## orthorhombic Cr₂HF₇ (Aem2)
r2SCAN+U results
mass density: 3.36 g/cm3
E_compound − E_competing phases: 21 meV/atom

## hexagonal Cd₃SbSe₄I (P6₃mc)
r2SCAN+D4 results
mass density: 5.53 g/cm3

## Mo2IBrCl4 (Amm2)
r2SCAN+U+rVV10 results
mass density: 3.89 g/cm3

## Fe4CuP (P-3m1)
r2SCAN results
mass density: 7.69 g/cm3
cohesion energy: 4.34 eV/atom
total DOS at the Fermi energy: 0.338 per eV per atom